Simulation summary

At the GGA-PBEsol level, monoclinic SnSi5 [C2/m, #12] shows a lattice constant a of 17.36 Å, a lattice parameter b of 3.962 Å, a c-axis lattice parameter of 7.933 Å, a theoretical density of 3.240 g/cm³, a mean distance to the closest neighbouring atom of 2.384 Å and a cell angle beta (conventional cell) of 103.2 deg.

According to AM05, Co4InTl [P-6m2] (at 4 GPa) has a net magnetic moment μ of 0.6 μB per atom.

At the GGA-PBEsol level, monoclinic Mo3NbTa [Cm, #8] shows a D(E) averaged from about 0.2 eV below to about 0.2 eV above E_F of 0.535 states/eV per atom.

According to LDA, trigonal ordered In0.5Ga0.5N [P3m1, #156] (under +3.6% shear between [0001] and [1-100]) has a conduction-band effective mass of 0.07 mₑ.

At the GGA-PBE level, tetragonal ZrHfGe2O8 [I-4, #82] shows a V/N of 11 Å^3/atom.

At the GGA-PBE level, tetragonal Sn2Ru3Mn3 [P4mm, #99] (remark: doubtful: it includes the strain energy of another functional's geometry) shows a formation enthalpy of 0.2 eV/atom.

At the GGA-PBE level, B2 NiMn [Pm-3m] (on the lattice of NiTi) shows a net magnetic moment μ of 2.2 μB per atom.

According to LDA, TiAgAl2 [P4/mmm] (at 6 GPa) has a V/N of 15 Å^3/atom.

According to GGA-PBEsol, LiAgF2 [R-3m] has a Voigt–Reuss–Hill shear modulus of 15.16 GPa, an aggregate Young's modulus Y (VRH) of 42.28 GPa, a c11 of 96.40 GPa, a c12 of 37.47 GPa and a c13 of 32.79 GPa.

According to PET-OMat-S (machine-learned potential), orthorhombic TiSiO4 [Cmmm, #65] (biaxial ε_∥ = +0.5%, (001) plane) has a V/N of 9 Å^3/atom.

At the LDA level, tetragonal Ru5W2Ta3 [P4/mmm, #123] shows a formation enthalpy of -0.1 eV/atom.

According to GGA-PBEsol, BeSnAs2 [R3m] has a lattice constant a of 3.956 Å, a c-axis lattice parameter of 19.52 Å, a theoretical density of 5.227 g/cm³ and a mean distance to the closest neighbouring atom of 2.378 Å.